## gaseous MnCl(CO)5, name: pentacarbonylchloromanganese
ωB97M-V//ωB97X-D3(BJ) results
weight of Mn-centered 3d orbitals in the relaxed anion's excess-electron orbital: 38 %
weight of C-centered 2p orbitals in the relaxed anion's excess-electron orbital: 23 %
weight of Cl-centered 3p orbitals in the relaxed anion's excess-electron orbital: 17 %
weight of O-centered 2p orbitals in the relaxed anion's excess-electron orbital: 11 %
weight of C-centered 2s orbitals in the relaxed anion's excess-electron orbital: 6 %
excess-electron orbital weight outside the occupied free-atom shells (relaxed anion): 4 %

## gaseous MnF4, name: manganese tetrafluoride
ωB97M-V//ωB97X-D3(BJ) results
weight of Mn-centered 3d orbitals in the relaxed anion's excess-electron orbital: 53 %
weight of F-centered 2p orbitals in the relaxed anion's excess-electron orbital: 45 %
r.m.s. radius of the attached electron's orbital in the geometry-optimised anion: 1.4 angstrom